First-principles data

crystal	case	method	remark	result
clean Cu(111)	I atom (bonded to 3 Cu of the surface) of reacted HI (split into I (on Cu) and H (on Cu)), coverage 1.14 per nm²	r2SCAN on r2SCAN+rVV10 geometries	other products may be lower	ground-state Bader charge of I -0.30 e; QTAIM charge of I in the presence of the core hole, including the hole's charge 0.05 e; core-hole-induced increase in the adsorbate's Bader electron count (overestimates CT) 0.65
amorphous Al2O3 with 7.2 OH per nm²	I atom (bonded to Ti; accepting an H bond from O; one of 3 alike) of intact adsorbed TiI4, coverage 0.90 per nm²	r2SCAN on r2SCAN+rVV10 geometries	one small patch, and a learned potential made the glass; the surface is metastable, as it has a lower form; partly dissociated, with a bond stretched by over 18%; a bond of the surface opens	ground-state Bader charge of I -0.45 e; QTAIM charge of I in the presence of the core hole, including the hole's charge 0.11 e; core-hole-induced increase in the adsorbate's Bader electron count (overestimates CT) 0.22; range of initial-state I 3d5/2 core-level shifts among like atoms (max − min) 0.20 eV
Si(100)-(2×1) with two Cl atoms per dimer, one at each end	I atom (in HfI3; bonded to Hf; one of 3 alike) of reacted HfI4 (split into ClHfI3 (with Cl from the slab, with no bond to the surface) and I (on Si)), coverage 0.85 per nm²	r2SCAN on r2SCAN+rVV10 geometries	other products may be lower	ground-state Bader charge of I -0.47 e; QTAIM charge of I in the presence of the core hole, including the hole's charge 0.16 e; core-hole-induced increase in the adsorbate's Bader electron count (overestimates CT) 0.17
pristine RuAl(110)	I atom (bonded to 2 Ru and Al of the surface) of reacted SiH2I2 (split into SiH (on Ru), H (on Ru), I (on Ru) and I (on Al and Ru)), coverage 1.00 per nm²	r2SCAN on r2SCAN+rVV10 geometries	other products may be lower	ground-state Bader charge of I -0.33 e; QTAIM charge of I in the presence of the core hole, including the hole's charge -0.01 e; core-hole-induced increase in the adsorbate's Bader electron count (overestimates CT) 0.78